Calculated properties

RuSn2 (I4/mcm) was studied in PBEsol, where its formation energy per atom equals -0.19 eV/atom.
ordered Mg0.25Cd0.25Zn0.5Te (P-4m2) was studied in PBE0, where its calculated lowest direct bandgap equals 2.784 eV.
Ga2LaMg (P4/mmm) was studied in HSE06, where its V/N equals 23.3 Å³ per atom.
Within PBEsol, SnGe2SeTeS (Cm) (remark: doubtful: the cell and its end members may not have kept one structure) is found to have an energy of mixing ΔE_mix (reference states: SnGe2SeTe2 and SnGe2SeS2, both in space group P3m1) of 25.01 meV/atom.
BLi2N2Rb (I4/mmm) (with the lattice vectors of KLi2BN2) was studied in optB88-vdW, where its calculated band-gap energy equals 3.75 eV.
Al5As6In (P-31m) (under uniaxial strain of -3% in the [1-100] direction, other dimensions fixed) was studied in HSE06, where its density of states N(E) averaged over approximately E_F ± 0.4 eV equals 0.224 states/eV per atom, its energy relative to the unstrained structure equals 8.023 meV/atom and its uniaxial stress (tension positive) equals -4.628 GPa.
Within HSEsol, CoHfRuZn (F-43m) is found to have a K_0 of 199 GPa.
Within HISS, NbSn2Ta2 (P4/mbm) is found to have a V/N of 19.3 Å³ per atom.